DFT results

| Compound | Space group | Method | Volume [Å³/atom] |
|---|---|---|---|
| CoGe3Ni3Si | #6 | GGA-PBEsol | 13 |
| ordered PtSSe0.5Te0.5 | #156 | DFT-LDA | 20 |